Computed values

[r2SCAN with semicore states] InGaZnO4 in a low-density amorphous state at 4.75 g/cm³, O atom (bonded to 1 Ga and 2 Zn at 1.81 to 1.92 Å), quenched, defect-free, sample ID 8 (remark: such values missed their lab check; a learned potential made the glass): ¹⁷O quadrupolar coupling constant C_Q = 3.74 MHz